Calculated properties

At the r²SCAN+rVV10 level, an isolated Au adatom on H-passivated Si(111) with one H per top-layer Si atom shows a distance to the nearest H atom (at the easiest hop's saddle) of 1.61 Å, a height above the clean surface's outermost atom (at the easiest hop's saddle) of 0.13 Å, a Bader charge (at the easiest hop's saddle) of -0.27 e and a magnitude of its Hirshfeld spin moment (at the easiest hop's saddle) of 0.09 μB.
At the r²SCAN+rVV10 level, an isolated nickel adatom on Ru(0001) at full hydrogen coverage of the fcc hollows shows a distance to the nearest H atom (at its lowest site) of 1.75 Å, a height above the clean surface's outermost atom (at its lowest site) of 0.88 Å, a Bader charge (at its lowest site) of 0.28 e and a magnitude of its Hirshfeld spin moment (at its lowest site) of 0.33 μB.
At the r²SCAN+rVV10 level, an individual Ru adatom on the TiN(111) slab whose next-layer N sites are saturated with adsorbed NH (remark: the adatom is metastable, as it's lower once it enters or rearranges the surface; it has partly or wholly broken a bond of the surface; an idealized termination) shows a distance to the nearest H atom (at its lowest site) of 1.63 Å, a height above the clean surface's outermost atom (at its lowest site) of -0.05 Å, a Bader charge (at its lowest site) of 0.62 e and a magnitude of its Hirshfeld spin moment (at its lowest site) of 0.76 μB.